Calculated properties

We ran DFT-r2SCAN on SnSc2MgN4 [#121] and found that its electron effective mass m* is 0.35 m_e.